formula & space group & functional & min. optical phonon freq. at Γ (imag. as negative) [1/cm] \\
\hline
WTe2 & R3m & DFT-LDA & 124.0 \\
NiZr2 & #140 & GGA-PBEsol & 125.5 \\
LaBa2SbO6 & #148 & r2SCAN meta-GGA & 34.98 \\
BiInCuNi2 & #156 & SevenNet-0 (machine-learned potential) & 58.96 \\